formula & symmetry & system & functional & remark & electron work function [eV] \\
\hline
(100)-oriented Ni₅Ba₂Ge₄ surface & C2/m & film thickness 10.8 Å & r²SCAN & - & 2.9 \\
CoZn & P6/mmm & (10-10) surface, 7.1 Å film & revPBE & - & 4.2 \\
niobium disilicide & - & (0001)-oriented slab, film thickness ~9 Å & r²SCAN & - & 4.0 \\
(112̄0)-oriented Ti₂CN surface & R3̄m & film thickness 9.0 Å & PBEsol & - & 3.7 \\
WNbO₄ & Cm & ultrathin sheet, 2-layer slab & PBE+D3(BJ) & - & 7.2 \\
(112̄0)-oriented BeGeAs₂ surface & R3m & film thickness 5.7 Å & PW91 & - & 5.4 \\
(100)-oriented FeLiP surface & P4/nmm & film thickness 7.3 Å & PBEsol & doubtful & 4.3 \\
(112̄0)-oriented HgSbTe₂ surface & P6̄m2 & film thickness 7.7 Å & LDA & - & 4.7 \\
(001)-oriented B20 osmium monosilicide surface & - & film thickness 9.5 Å & r²SCAN & - & 4.9 \\
NbVAs₂Br₂ & Cm & ultrathin sheet, 2-layer slab & PBE+D3(BJ) & doubtful & 4.1 \\
(112̄0)-oriented SnInAu surface & R3̄m & film thickness 4.7 Å & r2SCAN+SOC & - & 4.2 \\
(111)-oriented L12-ordered PtFe₃ surface & - & film thickness 4.3 Å & r²SCAN & - & 4.8 \\
(001)-oriented β-zirconium monosilicide surface & Cmcm & film thickness 13.1 Å & PBE & - & 3.5 \\
WHfO₄ & - & (010)-oriented slab, t_film ≈ 10 Å, surface ∥ parent {110}_tet, S replacing the outermost O & PBEsol & - & 4.2 \\
VSeTe & P-3m1 & sheet, 4 layers & LDA & - & 5.1 \\
lithium zinc nitride & - & (110)-oriented slab, thickness ~10 Å, Cu replacing the outermost Li atoms & PBEsol & - & 4.4 \\
ReW & - & (010)-oriented slab, approximately 9 Å thick, {110} in cubic notation & PBE & - & 5.0 \\
(111)-oriented L12 FePd₃ surface & - & film thickness 4.4 Å & PBEsol & - & 5.1 \\
(010)-oriented NiPtGeSi surface & Pmc2₁ & film thickness 17.7 Å & LDA & - & 4.8 \\
(001)-oriented nickel antimonide sulfide surface & P2₁3 & film thickness 11.7 Å & r²SCAN & - & 4.8 \\
CoCuAl2 & - & (110) film, about 10 Å thick, with Ni for the outermost Al & r²SCAN & doubtful & 4.8 \\
(101)-oriented Mn₂LaSi₂ surface & I4/mmm & film thickness 11.3 Å & PBE & - & 4.6 \\
(001)-oriented Zr₂N surface & P4₂/mnm & film thickness 4.9 Å & LDA & - & 3.0 \\
(100)-oriented CoIrGeSi surface & P2₁ & film thickness 14.1 Å & PBE & - & 4.6 \\